Computed values

crystal  space group  case  method  remark  γ_surf [J/m2]
ZrRhCuIn  F-43m  (110) surface, 11.3 Å film  LDA  doubtful: it includes the strain energy of another functional's geometry  1.74
RuSc2Zn4 (100) surface  #129  13.4 Å thin film  PET-OMat-S (machine-learned potential)  -  1.30
AuBaPd2 (10-10) surface  #166  8.0 Å thin film  GGA-PBEsol  -  1.17
Ge3O4  Pbam  (010) surface, 20.9 Å film  SG4  doubtful: it includes the strain energy of another functional's geometry  0.31
La2O5Sn (100) surface  #55  9.8 Å thin film  SevenNet-0 (machine-learned potential)  -  0.66
CHf2N4Ti3 (110) surface  #107  4.4 Å thin film  r²SCAN  -  1.63
La3W2N6  I4/mmm  (101) surface, 3.9 Å film  GGA-PBEsol  -  1.49
rhombohedral strontium uranate (11-20) surface  -  5.8 Å thin film  r²SCAN+D3(BJ)-ATM  -  1.12